crystal & symmetry & case & method & surface energy γ [J/m^2] \\
\hline
W-Pt compound WPt3 & C2/m, no. 12 & (2 0 -1) surface & r2SCAN & 2.48 \\
Ba2InTaO6 & Fm-3m & (100) surface & r2SCAN & 1.20 \\
MoPt2-type Pt2V(0 1 3) surface & - & - & r2SCAN & 2.07 \\
Mg-Al compound Mg16Al13 & I-43m, no. 217 & (1 0 0) surface & r2SCAN & 0.79 \\
lanthanum iron oxide La2FeO4 & I4/mmm, no. 139 & (1 0 2) surface & r2SCAN & 0.92 \\
K4Mg2OSe3(0 1 0) surface & Cm, no. 8 & - & r2SCAN & 0.63 \\
sodium hafnate(1 3 1) surface & C2/m, no. 12 & - & r2SCAN+rVV10 & 1.02 \\
As6HgSi3Zn2(1 3 2) surface & Fdd2, no. 43 & - & r2SCAN & 0.71 \\
alpha-strontium aluminate(0 1 0) surface & - & - & r2SCAN & 1.48 \\
AcAlO6SrTi(2 1 0) surface & P4/nmm, no. 129 & - & r2SCAN & 1.47 \\
rubidium gallium selenide Rb2Ga2Se3 & C2/m, no. 12 & (1 1 0) surface & r2SCAN+rVV10 & 0.43 \\
yttrium silver fluoride YAgF4 & P3, no. 143 & (01-12) surface & r2SCAN & 0.65 \\
barium strontium indium oxide Ba3SrIn4O10 & P42/mmc, no. 131 & (1 0 2) surface & r2SCAN & 0.89 \\
BaBeGeO4(1 1 1) surface & P21/c, no. 14 & - & r2SCAN & 0.88 \\
cubic SrMoO3 & Pm-3m & (100) surface & r2SCAN & 1.31 \\
praseodymium copper telluride Pr4Cu2Te3 & C2/m, no. 12 & (2 0 -3) surface & r2SCAN & 0.61 \\